DFT results

We ran harmonic transition-state theory on r2SCAN+rVV10//rev-vdW-DF2 on the reaction MoHF5* + H* → MoF5* + H2* on Mo(110) (remark: the same calculation in rev-vdW-DF2 missed its lab check on barriers; only an estimate, as no saddle converged) and found that its log10(k_f/s⁻¹) at 200 °C, per site at unit coverages is 0.9, its log10(k_f/s⁻¹) at 300 °C, per site at unit coverages is 3.4, its log10(k_f/s⁻¹) at 400 °C, per site at unit coverages is 5.1 and its 300 °C reverse rate constant per site at unit coverages, log10(k/s⁻¹) is 4.8. When the surface step CH3C(CH2)(O)C(CH)CH2* + O* → CH3C(CH)(O)C(CH)CH2* + OH* on the (10-11) face of ruthenium is calculated with harmonic transition-state theory on RPBE//rev-vdW-DF2, the log10(k_f/s⁻¹) at 200 °C, per site at unit coverages is -2.7, the log10(k_f/s⁻¹) at 300 °C, per site at unit coverages is 0.1, the log10(k_f/s⁻¹) at 400 °C, per site at unit coverages is 2.0 and the 300 °C reverse rate constant per site at unit coverages, log10(k/s⁻¹) is 6.0.